Simulation summary

Task: estimate the HSE06 result for TaBP2O9 in P2/c.
Answer: calculated direct gap Eg^dir 5.83 eV